Simulation summary

the reaction NbI5* + H* → NbI4* + HI* on Si-terminated NbSi2(10-12) precovered with 9.8 H per nm², 1.53 nm² cell by rev-vdW-DF2 (remark: this method missed its lab check on clean surfaces' barriers; the surface itself rearranges; the layer rearranges into a higher form than its reference, and a lower one may exist; the barrier may be too high, as the path starts above the reactants' lowest state) → activation energy E<sub>a</sub> (reference: reactants adsorbed separately) 1.80 eV
aqueous conversion of [Ru(C6H5O7)(OH)(H2O)2] (octahedral, triplet, ligand bound by 1 alcohol O and 2 carboxyl O, protonated at carboxyl O) to [Ru(C6H6O7)(OH)2(H2O)] (trigonal bipyramidal, singlet, ligand bound by 1 alcohol O and 1 carboxyl O, protonated at carboxyl O ×2), balanced by liquid water; ligand, in any protonation state: citrate by PBE0-D3(BJ)/SMD//B3LYP-D4 with no outer waters (remark: not checked against measurements) → ΔG⦵ at 25 °C 24.4 kJ mol⁻¹
CuAu-I ordered InGaAs2 (P-4m2), Te on As's site next to a vacancy of As, In and Ga in alternate (001) planes (the real alloy is mostly random), charge 0, atom: In with 1 Ga at 2.71 Å, 2 As at 2.80 to 2.82 Å, 1 In at 2.94 Å and 1 Te at 3.43 Å, part of the defect by r2SCAN ΔSCF (remark: such values missed their lab check, which had only other elements; one k-point can split like atoms by about 0.3 eV) → In 3d XPS chemical shift relative to the defect-free host -0.19 eV, In 3d initial-state CLS vs. defect-free bulk -0.01 eV, screening contribution to the In 3d binding-energy shift with respect to the pristine crystal -0.18 eV
reaction HfH(cyclo[CCHCHCHCH])(Cp)* → Hf(cyclo[CCHCHCHCH])(Cp)* + H* on Hf/N-terminated HfN(100) by optB88-vdW//rev-vdW-DF2 (remark: this method puts whole depositions too far uphill) → reaction energy with each species adsorbed separately 0.65 eV
tetragonal dititanium nitride (Ti<sub>2</sub>N) (P4<sub>2</sub>/mnm), K diffusion by exchange with a vacancy, occupying the Ti lattice site, associated with a missing Ti atom by r2SCAN → local magnetic moment on K in the most stable configuration 0 Bohr magnetons, ΔV<sub>rel</sub> (ground state) 6.0 Å^3, shortest K-N distance in the lowest-energy state 2.59 Å, shortest K-Ti distance in the lowest-energy state 2.75 Å
zincblende SiGe, Ag on the Si site, ordered compound, not a random alloy, M<sub>tot</sub>(q = 0) = 1 μB, M<sub>tot</sub>(q = -1) = 2 μB by r2SCAN (remark: the spin is unsure) → configuration coordinate displacement ΔQ for the 0/-1 transition 2.25 amu^½ Å, largest single-atom relaxation between charge states 0 and -1 0.09 Å
AlH<sub>3</sub>(N(CH<sub>3</sub>)<sub>3</sub>) adsorbed on Ru(0001) precovered with 11.8 F per nm², cell cross-section 1.02 nm^2 by optB88-vdW//rev-vdW-DF2 (remark: the same calculation in rev-vdW-DF2 missed its lab check on clean surfaces; an adsorbed state may be short-lived; it may split as it lands) → E<sub>ads</sub> (negative if bound) -4.20 eV
amorphous InGaZnO<sub>4</sub>, O atom (neighbours Ga at 1.85 Å (which has 4 O), Zn at 2.07 Å (5 O), Zn at 2.12 Å (5 O), In at 2.18 Å (6 O)), undefected host, quenched structure no. 6, broadening width 1 eV, energies corrected to reproduce the experimental peak in ZnO by r2SCAN with a full core hole (remark: not checked against measurements; a learned potential made the glass) → O K-edge XANES peak height (absolute cross section, peak 1 of 3) 1.26 Mb, O K-edge XANES peak height (absolute cross section, 2nd of 3 peaks) 0.81 Mb, O K-edge XANES peak cross-section (peak 3 of 3) 0.44 Mb
cubic yttrium sesquioxide (Ia-3), F on the O site next to Si on the Y site, charge +2, C1 symmetry, local vibrational mode: the 3rd highest of 4, mainly a stretch of O-Si by r2SCAN (remark: its lab check passed, but had no case like this) → Δω<sub>harm</sub> (²⁸Si→³⁰Si at defect Si) -8.5 cm-1, ¹⁶O → ¹⁸O isotope shift of the harmonic frequency for an O atom 1.69 Å from the defect Si atom -19.9 cm-1
bare m-ZrO<sub>2</sub>(-111) surface, F atom (bonded to 2 Zr of the surface) of the adsorbed product of the step WF5* → WF4* + F* (earlier: WF6 dissociates at its bond to F), surface coverage 0.75 nm⁻² by r2SCAN on r2SCAN+rVV10 geometries (remark: the product may have lower forms) → F Bader charge (ground state) -0.76 e, final-state Bader charge of F, including the core-hole charge -0.02 e, change in adsorbate Bader electron population from the ground state to the core-hole state (overestimates electron transfer) 0.19
amorphous SiOₓ with x = 1.5 (modelled as Si44O66), one N2 molecule, at one cell's lowest site, centred 3.05 Å from the nearest atom of the undisturbed glass, closest contact N to O 2.95 Å, at rest by r2SCAN+rVV10 (remark: the glass is a bond-switching model) → Bader charge q<sub>mol</sub> of the molecule -0.01 e, molecular bond length d 1.112 Å, maximum displacement d<sub>max</sub> of any glass atom 0.10 Å, host strain energy 0.01 eV
a shorted capacitor of polar (Pca21) Hf0.5Zr0.5O2 (001) between W(110) electrodes, 8 cation planes thick, ordered alloy, bcc W strained to fit the film, abrupt single-domain model, polarization counted from cubic fluorite, polarized from bottom to top, with one added O atom between cation planes 5 and 6 from the bottom, one per 79 Å², neutral cell by LDA on r2SCAN+rVV10 geometries (remark: not checked against measurements; includes a change in the film far from the defect) → raw formation energy of an added O atom with respect to O<sub>2</sub> at 0 K -1.43 eV
cleavage of the Si–N bond of the Si(NH<sub>2</sub>)<sub>2</sub>-NH unit of cyclic Si(NH<sub>2</sub>)<sub>2</sub>NH(SiH<sub>2</sub>NH)<sub>3</sub>, a cluster model of Si3N4, by F⁻ in aqueous solution, 3 added explicit waters, c(etchant) = 1 mol/L, along the associative path by ωB97M-V/C-PCM//B3LYP-D4 (remark: this method missed its lab check; ωB97M-V's Si-N barriers are far below those from measured etch rates) → activation free energy at 25 °C (largest rise from the reactants or any earlier minimum) 86.0 kJ mol⁻¹, per-bond log10 TST rate (rate in s⁻¹) for 1 M etchant at T = 25 °C -2.3
monoclinic HfO2 (P21/c), In on Hf's site next to Zr on Hf's site, charge -1, atom: In with 7 O at 2.10 to 2.39 Å, part of the defect by r2SCAN → net Bader charge on In in the ground state 2.01 e
amorphous Ga-Zn-O with Ga:Zn = 5:1, O atom (neighbours Ga at 1.86 Å (which has 5 O), Ga at 1.87 Å (5 O), Ga at 2.06 Å (5 O), Zn at 2.43 Å (5 O)), quenched structure 5, no defects by r2SCAN ΔSCF (remark: not checked against measurements; a learned potential made the glass) → O 1s BE shift vs. mean O BE of the defect-free film -0.24 eV
amorphous Ga<sub>2</sub>O<sub>3</sub>, O atom (of a hydroxyl; neighbours Ga at 1.91 Å (which has 4 O), Ga at 2.05 Å (6 O), Ga at 2.30 Å (6 O); H at 0.976 Å; 0.98 Å from the defect) at interstitial H (charge +1; as a hydroxyl; nearest metals Ga at 2.3 Å, Ga at 2.4 Å, Ga at 2.7 Å, Ga at 2.7 Å and Ga at 3.0 Å) by r2SCAN ΔSCF (remark: a learned potential made the glass; without the cell's charged background, about 0.2 eV higher per unit of positive charge) → O 1s BE shift vs. mean O BE of the defect-free film 1.72 eV
a-Ni<sub>60</sub>Al<sub>15</sub>N<sub>25</sub>, melt-quenched, collinear ferromagnetic initialisation by PBEsol (remark: some light atoms bonded to each other; a learned potential made the glass) → mass density (ρ<sub>m</sub>) 6.76 g/cm³
reaction Ni(tmeda)Cl2* + Al* → Ni(tmeda)Cl* + AlCl* on Al-terminated Ni2Al3(10-11), tmeda: tetramethylethylenediamine by harmonic transition-state theory on rev-vdW-DF2 (remark: this method missed its lab check on barriers; the barrier may be too low, as DFT didn't follow the whole path) → log10 of the forward rate constant in s⁻¹ at 200 °C, per site at unit coverages 7.2, log10 of the forward rate constant in s⁻¹ at 300 °C, per site at unit coverages 8.2, log10 of the forward rate constant in s⁻¹ at 400 °C, per site at unit coverages 8.9, log10 of the reverse rate constant in s⁻¹ at 300 °C, per site at unit coverages 5.2
hydrogen transfer from cyclo[C(CH<sub>3</sub>)CH<sub>2</sub>CH<sub>2</sub>CH<sub>2</sub>CH]* to the Al-terminated D0_23-ZrAl<sub>3</sub>(110) surface, giving cyclo[C(CH<sub>3</sub>)CH<sub>2</sub>CH<sub>2</sub>CHCH]* + H* by optB88-vdW//rev-vdW-DF2 (remark: the same calculation in rev-vdW-DF2 missed its lab check) → intrinsic activation energy of the surface step, from the adsorbed reactant 1.13 eV, TS energy vs. gas-phase reactant 0.14 eV
HfZrO4 (Pc), N on O's site next to Sc on Hf's site, polar orthorhombic phase, Hf and Zr in alternate (001) planes, charge +2, on the O site with 2 Hf at 2.04 to 2.13 Å and 1 Zr at 2.17 Å, atom: N with 2 O at 1.47 Å, 1 Sc at 2.09 Å and 1 Hf at 2.26 Å, part of the defect by r2SCAN ΔSCF (remark: such values missed their lab check) → ΔE<sub>B</sub>(N 1s) relative to N_O (q = -1) 5.74 eV, initial-state contribution to the N 1s core-level shift relative to substitutional N on the O site in charge state -1 5.12 eV, final-state screening term in ΔE<sub>B</sub>(N 1s) relative to N_O(q = -1) 0.62 eV
non-crystalline In–Ga–Zn oxide with [In]:[Ga]:[Zn] = 2:3:1, In atom (with a share of the trapped electrons; neighbours O at 2.16, 2.21, 2.22, 2.30 and 2.38 Å; nearest metal Ga at 2.72 Å; 2.41 Å from the defect) at an O vacancy (charge 0; the missing O was bonded to 2 In and 1 Ga; nearest metals Ga at 1.5 Å, In at 2.4 Å, In at 2.5 Å, Zn at 2.9 Å and Ga at 2.9 Å) by LAK on r2SCAN geometries (remark: such values missed their lab check, which had only other elements; a learned potential made the glass) → ¹¹⁵In nuclear quadrupole coupling constant (C_Q) 246 MHz, EFG tensor asymmetry 0.35
non-crystalline In–Ga–Zn oxide with [In]:[Ga]:[Zn] = 1:2:1, In atom (neighbours O at 2.09, 2.17, 2.18, 2.19 and 2.25 Å; nearest metal Ga at 3.06 Å; 3.38 Å from the defect) at interstitial H (charge +1; as a hydroxyl; nearest metals Ga at 2.4 Å, Ga at 2.5 Å, In at 2.6 Å, Ga at 2.7 Å and In at 3.0 Å) by r2SCAN ΔSCF (remark: not checked against measurements; a learned potential made the glass; without the cell's charged background, about 0.2 eV higher per unit of positive charge) → In 3d BE shift vs. mean In BE of the defect-free film 0.67 eV
amorphous SiO2 with 4.1 OH per nm², band of the antisymmetric Si-O stretch of O bonded to two Si (mixed with the O-C stretch of CH3 bonded to O; one mode per cell) at the reacting site after the step O-H* + SiPh(OMe)3 → O-SiPh(OMe)2* + MeOH, 1.5 nm² cell by r2SCAN+rVV10 (remark: such values missed their lab check in r2SCAN+rVV10; one small patch, and a learned potential made the glass; the product may have lower forms) → band position (harmonic approximation) 1027 cm-1, harmonic frequency of the deuterated isotopologue (D replacing H) 1031 cm-1
the reaction BH3* + F* → BH2* + HF* on Mo(321) precovered with 10.8 F per nm², 1.11 nm² cell by optB88-vdW//rev-vdW-DF2 (remark: not checked against measurements; the layer rearranges into a higher form than its reference, and a lower one may exist) → reaction energy with each species adsorbed separately 0.78 eV
elemental silicon (Si), Cd on a lattice site, M<sub>tot</sub> = 3 μ_B at q = +1, M<sub>tot</sub> = 2 μ_B at q = 0 by DD-r2SCAN (remark: the spin is unsure) → (0/+1) CTL above the VBM 0.18 eV, (0/+1) CTL below the CBM 0.97 eV
bare Cu(111), Al atom (in C2H6Al; bonded to 2 C, and to 3 Cu of the surface) of the adsorbed product of the step AlHMe2 → AlMe2* + H*, coverage 1.14 per nm² by PBEsol ΔSCF on r2SCAN+rVV10 geometries (remark: its lab check passed, but had no case like this; its calibration, in a metal, may not carry over; the product may have lower forms) → Al 2p3/2 BE (vs. E<sub>F</sub>, one-point calibration to experiment) 72.50 eV
amorphous In-Ga oxide (In:Ga = 3:1), In atom (bonded to 6 O; 3.04 Å from the defect) at interstitial H (charge +1; as a hydroxyl; nearest metals Ga at 2.5 Å, In at 2.6 Å, In at 2.9 Å, In at 3.0 Å and In at 3.1 Å) by r2SCAN (remark: such values missed their lab check, which had only other elements; a learned potential made the glass) → ¹¹⁵In nuclear quadrupole coupling constant (C_Q) -306 MHz, EFG tensor asymmetry 0.50
OH-saturated 4H-SiC(0001), each outermost Si carrying one OH, ordered monolayer of the silanetriol C4H12O3Si (O-H* + R-Si(OH)3 → O-Si(OH)2R* + H2O, R = butyl), grafting density 4.07 molecules/nm², 1 per simulation cell by optB88-vdW on rev-vdW-DF2 geometries (remark: not checked against measurements; on the hexagonally stacked one of this polytype's two terraces; the silanes aren't cross-linked) → SAM formation energy per molecule vs the unfunctionalized surface and gas-phase precursor (negative if exothermic) -0.87 eV
zircon (ZrSiO<sub>4</sub>), N on the O site next to P on the Si site, charge +1, spin 1/2, about Cs symmetry, nucleus: N with 1 P at 1.63 Å and 2 Zr at 2.26 to 2.33 Å, part of the defect and with the most spin by DD-PBE0 on HSE06 geometries → isotropic part of the nitrogen-14 hyperfine tensor 24.7 MHz, nitrogen-14 anisotropic hyperfine parameter (A∥ − a)/2 38.8 MHz, C<sub>Q</sub>(¹⁴N) 5.44 MHz, net unpaired spin inside the atomic Voronoi polyhedron 0.844 electrons
hexagonal lanthanum sesquioxide, Ge on the La site next to Y on the La site, ground-state structure at each charge state q by HSE06 (remark: not checked against measurements) → V<sub>rel</sub> (q = +1, E<sub>F</sub> = VBM) -4.6 Å^3, V<sub>rel</sub> (q = +1, E<sub>F</sub> = CBM) -3.8 Å^3, rate of change of the formation energy with equibiaxial tensile strain in (001), charge +1, Fermi level at the top of the valence band 316 meV/%, formation energy change per unit tensile strain under [100] uniaxial stress, q = +1, E<sub>F</sub> at the valence band maximum 54 meV/%
gaseous InMeCl2, name: dichloro(methyl)indium by binary-encounter-Bethe (BEB) theory on G0W0 levels//ωB97X-D3(BJ) (remark: this method missed its lab check) → peak value of the total electron ionisation cross-section Q<sub>ion</sub> 14.1 Å²
gas-phase reaction SiH2(NEt2)2 + HF → SiH2F(NEt2) + HNEt2 by ωB97M(2)//PBE0-D3(BJ) (remark: not checked against measurements; the reactants first form a complex; the barrier from the reactants' complex may be much higher) → ΔH^‡ at 298 K for one step, referenced to isolated reactants -0.7 kJ mol⁻¹